Simulation summary

Calculations on an O atom (bonded to N) of intact adsorbed N2O on bare anatase TiO2(101) (coverage 0.86 per nm²) with PBEsol ΔSCF on r2SCAN+rVV10 geometries (remark: not checked against measurements; less sure, as electrons probably drifted into a level that the hole pulls down) yield a core-level O 1s binding-energy shift (relative to O bonded to N in gaseous N2O) of -1.14 eV. With DFT (r2SCAN), we obtain for one additional He atom incorporated in an amorphous Ti₄₂Si₈N₅₀ matrix (in one cell, at the most stable site, with nearby atoms N 2.40, N 2.48, N 2.53, N 2.60, N 2.65, Ti 2.66, Ti 2.89, Ti 3.03, Ti 3.18, Ti 3.19, Ti 3.20, Ti 3.26 Å away) (remark: a learned potential made the glass) a Bader charge of He of -0.05 e, a rough partial volume of He of 0.9 Å³ and a largest displacement of a host atom (one of N) of 0.12 Å. Calculations on a complex of a substitutional N impurity at the O site and a substitutional Mo impurity at the In site in bixbyite diindium trioxide (charge +2, on the In site with 6 O at 2.13 to 2.23 Å) with DFT (r2SCAN) yield a Bader charge of In (one atom 4.3 Å from the defect's centre) of 1.93 e. Calculations on 4H-SiC (space group P6₃mc) in which Mg replaces 2.78% of the C atoms (1.3×10²¹ cm⁻³) (periodic array of neutral dopants, site beside 4 Si (quasi-cubic), at the undoped r2SCAN lattice, site symmetry 1, no spin-orbit coupling) with LAK on r2SCAN geometries (remark: not checked against measurements; another form is close in energy, and other methods may prefer it) yield a band velocity relative to the undoped band's (corrected for the array's band folding, valence band, at the level that one hole per dopant would reach) of 0.93, a spectral weight kept by the unfolded band (valence band, at the level that one hole per dopant would reach) of 84 %, a share of the band on Mg (valence band, at the level that one hole per dopant would reach) of 0.2 % and a share of the band on the replaced atom before doping (valence band, at the level that one hole per dopant would reach) of 1.9 %. With r2SCAN ΔSCF on r2SCAN+rVV10 geometries, we obtain for an O atom (in C5H14NOSn; bonded to H and Sn, and to Zn of the surface; donating an H bond to O) of the adsorbed product of the step O-Sn(iPr)(NMe2)2* + H2O → O-Sn(iPr)(NMe2)(OH)* + HNMe2 (earlier: Sn(iPr)(NMe2)3 binds at O-H and loses NMe2 as HNMe2) on hydroxylated wurtzite ZnO(0001) (5.6 bridging OH/nm²) (coverage 0.92 per nm²) (remark: its lab check passed, but had no case like this; the slab has an unscreened polarization field; the product may have lower forms) a final-state (screening) part of the O 1s shift (relative to the substrate's own line) of 0.86 eV. With r2SCAN with half a core hole, we obtain for an O atom (neighbours In at 2.05 Å (which has 5 O), In at 2.09 Å (6 O), In at 2.10 Å (4 O); 2.18 Å from the defect) at an O vacancy (charge +2; the missing O was bonded to 4 In; nearest metals In at 2.2 Å, In at 2.4 Å, In at 2.7 Å, In at 2.8 Å and In at 3.5 Å) in amorphous 10:1:1 indium-gallium-zinc oxide (1 eV broadening, energy scale calibrated to ZnO's measured peak) (remark: such values missed their lab check; a learned potential made the glass) an onset of the O K-edge absorption (where the cross-section reaches 0.25 Mb) of 530.72 eV, a centroid of the O K-edge absorption (over 528 to 548 eV) of 538.74 eV, a peak energy of the O K-edge absorption (1st of 4 peaks) of 532.4 eV, a peak energy of the O K-edge absorption (2nd of 4 peaks) of 538.8 eV, a peak energy of the O K-edge absorption (3rd of 4 peaks) of 543.6 eV and a peak energy of the O K-edge absorption (4th of 4 peaks) of 546.6 eV. Calculations on atomic H adsorbed on Al/Ir-terminated IrAl(110) precovered with 7.8 CH3 per nm² (1.02 nm² cell) with optB88-vdW//rev-vdW-DF2 (remark: the same calculation in rev-vdW-DF2 missed its lab check on clean surfaces) yield a formation energy (against H2(g)) of -0.30 eV and a change in adsorption energy from the clean surface (positive if weaker) of 0.27 eV. Calculations on an N vacancy with added H near the interface of Al2SiO5 on GaN(0001) (0.8 Å into the GaN from interface 2, the N face, (000-1), of GaN against Al2SiO5) with hybrid DFT (HSE06) (remark: one site in one model; its depth differs with its charge; this method missed its lab check) yield an isotropic Ga-69 hyperfine coupling of the atom with the most spin (charge state -1) of 1878.9 MHz. With PBEsol + Landauer transport, we obtain for Mn substituting for Al at the Σ5 (310)[001] symmetric tilt grain boundary in θ-CuAl2 (1.1 solute atoms per nm²) (remark: the same calculation in r2SCAN missed its lab check on pure metals' clean boundaries; may include another fault beside the boundary; what a magnetic solute adds depends strongly on the functional; may not be converged) a specific resistance of one spin channel alone (spin up) of 1.07 fΩ m² and a specific resistance of one spin channel alone (spin down) of 1.15 fΩ m². Calculations on the aqueous half-reaction [As(HPO4)(OH)4]⁻ + 2 e⁻ ⇌ [AsO(PO4)(OH)]³⁻ + 2 H2O (ligand, in any protonation state: phosphate) with PBE0-D3(BJ)/SMD//B3LYP-D4 with 12 explicit outer waters (remark: the method's mean absolute error on like measurements is 0.19 V) yield a standard reduction potential vs SHE of 0.18 V. With HSE06 on r2SCAN geometries, we obtain for an In atom (bonded to 6 O; 3.64 Å from the defect) at interstitial H (charge -1; as H on metal; nearest metals Zn at 1.7 Å, In at 2.0 Å, Zn at 2.5 Å, In at 3.1 Å and In at 3.3 Å) in amorphous In-Zn oxide (In:Zn = 2:1) (remark: such values missed their lab check, which had only other elements; a learned potential made the glass; usually not the lowest form at this charge; includes a lasting rearrangement of the glass) a quadrupole coupling C_Q of ¹¹⁵In of -272 MHz. With a collision-limit estimate on CCSD(T)//PBE0-D3(BJ) with Lindemann falloff, we obtain for the gas-phase reaction CH3C(CH3)NCHCH2 → CH3C(CH3)N + CH2CH (remark: not checked against measurements) a log10 of an upper bound on the rate constant in s⁻¹ (300 °C, in 100 Pa of N2) of -13.5. With DD-PBE0, we obtain for interstitial hydrogen in amorphous indium gallium zinc oxide (In:Ga:Zn = 1:1:2) (162-atom sample no. 1) (remark: a learned potential made the glass; not checked against measurements) a transition level below conduction band (+1/-1, between each charge's most stable site, counting only the hydride at -1) of -0.48 eV and a transition level below conduction band (+1/-1, between each charge's most stable site) of -0.15 eV. With DFT (r2SCAN), we obtain for He at an interstitial site in RhAl (rhodium aluminide) (space group Pm3̄m, #221) (another low site, He next to 1 Al, 1.05 Å from the nearest ideal Al site) a shortest He-Al distance of 1.53 Å. With r2SCAN+rVV10, we obtain for a single Co adatom on the Ta(110) surface whose outermost layer is one-quarter Sb (remark: the adatom is metastable, as it's lower once it enters or rearranges the surface; the adatom is partly embedded, or the surface buckles under it; functionals disagree on its spin; the added element's arrangement is assumed) an energy change on exchange with a surface atom of -1.279 eV. With HISS, we obtain for a complex of Li at an interstitial site and a substitutional S impurity at the O site in alpha-quartz silicon(IV) oxide (space group P3₂21, #154) (net spin 0 μB at charge +1 and 1 μB at charge 0) (remark: one charge is never the lowest (negative U); the pair isn't bound at some charges; such values missed their lab check) a vertical photoionization energy (electron release from charge 0) of 6.32 eV and a vertical emission energy if radiative (hole capture at charge 0) of 2.65 eV.